DFT results

Calculations on Na2LiAlP2 (space group Cmce, orthorhombic) with r²SCAN yield a mh* along a of 0.54 mₑ, a hole effective mass along the c axis of 0.64 mₑ and an effective hole mass parallel to b of 4.0 mₑ.

Calculations on KLi6TaO6 (space group R-3m, rhombohedral) with r²SCAN yield a hole effective mass mh* in the (001) plane of 1.5 mₑ and a hole effective mass along the c axis of 4.5 mₑ.

With r2SCAN+rVV10, we obtain for SrAu2Se2 (space group I41/amd, tetragonal) a hole effective mass mh* in the (001) plane of 0.43 mₑ and a hole effective mass along the c axis of 2.2 mₑ.

With r2SCAN+rVV10, we obtain for Sr6PN2Cl3 (space group C2/m, monoclinic) a m* of holes at 9° from the a-axis of 6.0 mₑ, an effective hole mass parallel to b of 6.4 mₑ and a hole effective mass mh* at 9° from the (001) normal of 37 mₑ.

Calculations on KAlP2S7 (space group C2, monoclinic) with r²SCAN yield a hole effective mass at 2° from the a* axis of 2.0 mₑ, a mh at 2° to [001] of 3.2 mₑ and an effective hole mass parallel to b of 4.8 mₑ.

Calculations on Na2CuPd2O6 (space group C2/m, monoclinic) with r²SCAN yield an effective hole mass parallel to b of 13 mₑ, a m* of holes at 3° from the a-axis of 36 mₑ and a hole effective mass mh* at 3° from the (001) normal of 48 mₑ.

With r²SCAN, we obtain for SrTaF7 (space group P21/m, monoclinic) an effective hole mass parallel to b of 3.2 mₑ, a mh at 42° to [001] of 8.7 mₑ and a hole effective mass at 42° from the a* axis of 12 mₑ.

With r²SCAN, we obtain for PrB2O4Cl (space group P-1, triclinic) an effective mass of holes at 8° to the ac-plane normal of 0.94 mₑ and a m* of holes at 2° from the a-axis of 8.7 mₑ.

Calculations on LaSnSbO6 (space group P312) with r²SCAN yield a hole effective mass mh* in the (001) plane of 5.0 mₑ and a hole effective mass along the c axis of 3.3 mₑ.

Calculations on C22H22N4NiO4 (space group P-1, triclinic) with r2SCAN+rVV10 yield a m*h (21° off [11−1]) of 18 mₑ and a m*h (12° off [111]) of 19 mₑ.

Calculations on Ra3CoNb2O9 (space group P-3m1) with r2SCAN+U yield a hole effective mass mh* in the (001) plane of 9.2 mₑ and a hole effective mass along the c axis of 16 mₑ.

Calculations on ZnRe2O8 (space group P-3m1, trigonal) with r2SCAN+rVV10 yield a hole effective mass mh* in the (001) plane of 3.0 mₑ and a hole effective mass along the c axis of 3.6 mₑ.

With r2SCAN+U+rVV10, we obtain for FrTlMnCl4 (space group P21/m, monoclinic) an effective hole mass parallel to b of 0.91 mₑ and a mh* along a of 11 mₑ.

With r2SCAN+U, we obtain for NiFe3Sb2(PO4)6 (space group R3) a hole effective mass mh* in the (001) plane of 44 mₑ.

With r²SCAN, we obtain for alpha-Na3PS4 a hole effective mass mh* in the (001) plane of 1.5 mₑ and a hole effective mass along the c axis of 1.3 mₑ.

With r²SCAN, we obtain for Ba5GaIr2O11 (space group Pnma, orthorhombic) an effective hole mass parallel to b of 2.0 mₑ, a hole effective mass along the c axis of 5.6 mₑ and a mh* along a of 13 mₑ.

With r2SCAN+rVV10, we obtain for ordered ZnI0.5Br1.5 (space group Pmm2, orthorhombic) a mh* along a of 0.33 mₑ and an effective hole mass parallel to b of 3.5 mₑ.

Calculations on CaMg(TeO3)2 (space group C2/c, monoclinic) with r²SCAN yield a m*h (18° off [10−1]) of 1.4 mₑ, an effective hole mass parallel to b of 2.6 mₑ and a m*h (5° off [101]) of 3.8 mₑ.

With r²SCAN, we obtain for Ca(NH2)2 (space group P21/c, monoclinic) a hole effective mass along [101] of 1.3 mₑ, an effective hole mass parallel to b of 1.3 mₑ and a hole effective mass along [10−1] of 4.2 mₑ.

Calculations on Na2YScTe4 (space group P2/m, monoclinic) with r2SCAN+rVV10 yield a mh* along a of 0.34 mₑ, an effective hole mass parallel to b of 0.37 mₑ and an effective mass of holes along c* of 2.8 mₑ.

With r2SCAN+rVV10, we obtain for RbScP2S7 (space group C2, monoclinic) a m*h (7° off [10−1]) of 1.3 mₑ, a m*h (10° off [101]) of 2.5 mₑ and an effective hole mass parallel to b of 5.1 mₑ.

With r²SCAN, we obtain for Tl2PbZnF6 (space group R-3, rhombohedral) a hole effective mass mh* in the (001) plane of 1.1 mₑ and a hole effective mass along the c axis of 1.5 mₑ.

With r2SCAN+rVV10, we obtain for C24H44Cu2O10 (space group P-1) a mh* along a of 39 mₑ.

With r²SCAN, we obtain for Li2CoCrS4 (space group C2/m, monoclinic) a mh at 4° to [001] of 2.1 mₑ, an effective hole mass parallel to b of 2.9 mₑ and a hole effective mass at 4° from the a* axis of 6.3 mₑ.